r²SCAN+U+rVV10 gives C2H14CuF8N2O4V2 (space group P-1) a local magnetic moment on Cu of -0.75 μB and a local magnetic moment on V of 0.72 μB.
r²SCAN+U gives CeB2O4F (space group Pbca) a local magnetic moment on Ce of 0.95 μB.
DFT (r2SCAN) gives Zr4Cr4MnFe3 (space group Amm2) a local magnetic moment on Mn of 2.88 μB.
DFT (r2SCAN) predicts that SrCmN2 (space group R-3m) has a magnetic moment per Cm site of 6.15 μB and a local magnetic moment on N of -0.36 μB.
DFT (r2SCAN) gives GaFeV6 (space group Amm2) a local magnetic moment on Fe of 2.06 μB.
r²SCAN+rVV10 gives UPaSb4 (space group P4mm) a local magnetic moment on Pa of 0.07 μB.
DFT (r2SCAN) gives PaCrSe4 (space group C2/c) a local magnetic moment on Cr of 2.87 μB and a local magnetic moment on Pa of 0.13 μB.
DFT (r2SCAN) predicts that CrFe3 (space group Pm-3n) has a local magnetic moment on Cr of -2.42 μB and a local magnetic moment on Fe of 2.76 μB.
r²SCAN+U+rVV10 gives VSnTlCl6 (space group P312) a local magnetic moment on V of 1.80 μB.
r²SCAN+U+rVV10 gives CrF3·3H2O (space group R3m) a local magnetic moment on Cr of 2.39 μB.
DFT (r2SCAN) gives PdSrBa5 (space group Immm) a local magnetic moment on Sr of -0.08 μB.
r²SCAN+U predicts that VTa3Sr4O12 (space group Im-3m) has a local magnetic moment on Ta of -0.06 μB and a local magnetic moment on V of 1.91 μB.
DFT (r2SCAN) gives Sn3La5C (space group P6_3/mcm) a local magnetic moment on Sn of 0.05 μB and a local magnetic moment on C of 0.07 μB.
r²SCAN+rVV10 predicts that NpAc2Cs2S6 (space group C2/m) has a local magnetic moment on Np of 2.95 μB.
DFT (r2SCAN) gives Nb2Co3Pt2 (space group C2/m) a local magnetic moment on Nb of -0.24 μB.
DFT (r2SCAN) gives LaNpO2S (space group P3m1) a local magnetic moment on Np of 3.28 μB.
r²SCAN+U+rVV10 predicts that VCrInCl6 (space group P312) has a local magnetic moment on Cr of 2.83 μB and a local magnetic moment on V of 2.45 μB.
r²SCAN+U gives UMn2CeO8 (space group I-4) a local magnetic moment on Ce of 0.12 μB and a local magnetic moment on U of 0.25 μB.
DFT (r2SCAN) gives In3IrY4 (space group P4/mmm) a local magnetic moment on Ir of 0.14 μB.
DFT (r2SCAN) gives CoMg2 (space group Fddd) a local magnetic moment on Co of 1.43 μB.
r²SCAN+U+rVV10 predicts that CrAg5Br8 (space group Cmmm) has a local magnetic moment on Cr of 2.96 μB.
DFT (r2SCAN) gives TiMnNa2Se4 (space group P2/m) a local magnetic moment on Mn of 4.27 μB and a local magnetic moment on Ti of 0.40 μB.
DFT (r2SCAN) predicts that Sn3Sc4Y2O2 (space group I4/mmm) has a local magnetic moment on Y of 0.04 μB and a local magnetic moment on Sc of 0.04 μB.
DFT (r2SCAN) gives Am2ON (space group R-3m) a local magnetic moment on Am of 5.85 μB, a local magnetic moment on O of -0.11 μB and a local magnetic moment on N of -0.31 μB.